Calculated properties

ωB97X-D3(BJ) predicts that the gas-phase allyl–chloride exchange CpMo(CO)2(allyl) + Al(CH3)2Cl → CpMo(CO)2Cl + Al(CH2CHCH2)(CH3)2 has a TS entropy at 298 K and 1 bar relative to separated reactants (singlet pathway, step 1 of 2) of -181.1 J/(mol K) and a zero-point part of the activation enthalpy with respect to the separated reactants in step 1 of the 2-step singlet mechanism of 0.2 kJ mol⁻¹. ωB97X-D3(BJ) gives the gas-phase reaction Ru(EtCp)(dmpd) + SiH(NH2)3 → RuH(EtCp) + Si(NH2)3(CH(C(CH2)(CH3))2) (second reactant: a molecular model of a hydride on nitride; surface modeled: silicon nitride; dmpd: 2,4-dimethylpentadienyl) a ΔS‡ for the singlet path at 298 K and a pressure of 1 bar, referenced to separated reactants of -193.3 J/(mol K) and a zero-point term in the enthalpy of activation for the singlet pathway, referenced to separated reactants of -0.9 kJ mol⁻¹. ωB97X-D3(BJ) predicts that the gas-phase reaction Cu(acac)2 + SiCl4 → Cu(acac)Cl + SiCl3OC(CH3)(CHC(CH3)(O)) (acac: acetylacetonate) has a transition-state entropy at 298 K and 1 bar (relative to the separated reactants, doublet path, step 2 of 2) of -177.6 J/(mol K) and a zero-point contribution to the transition-state enthalpy (relative to the separated reactants, doublet path, step 2 of 2) of 2.6 kJ/mol.